{"compound": "Mo2C", "space_group": "Pbcn", "system": "vacancy-assisted beryllium migration, replacing molybdenum, paired with a molybdenum vacancy, axes a < c < b, rich limits from the pure elements or spontaneous vacancy formation, competing compounds not considered", "method": "PBEsol on r2SCAN geometries", "remark": "the same calculation in r2SCAN missed its lab check; diffusion in real samples may be far faster", "activation energy of diffusion with equilibrium vacancies (Mo-rich) [eV]": 5.11, "activation energy of diffusion with equilibrium vacancies (C-rich) [eV]": 4.80}
{"compound": "TiAlN2", "space_group": "I41/amd", "system": "Sb migration by the vacancy mechanism, an ordered alloy, on N's site, paired with a vacancy of N", "method": "optB86b-vdW on r2SCAN geometries", "remark": "the same calculation in r2SCAN missed its lab check; diffusion in real samples may be far faster", "activation energy of diffusion with equilibrium vacancies (against N2) [eV]": 6.43}